Simulation summary

Q: What does r²SCAN on HSE06 geometries give for Al on Hf's site next to Sn on Hf's site in monoclinic HfO2 (P21/c) (charge 0, spin 1/2, about C1 symmetry, nucleus: O with 3 Hf at 2.03 to 2.16 Å, 2.92 Å from the atom with the most spin) (remark: a lower, rearranged state exists; in a test radical the isotropic part was over 25% off the all-electron value)?
A: The isotropic ¹⁷O hyperfine coupling a is -6.38 MHz and the axial ¹⁷O hyperfine coupling b (A∥ = a + 2b) is -6.13 MHz.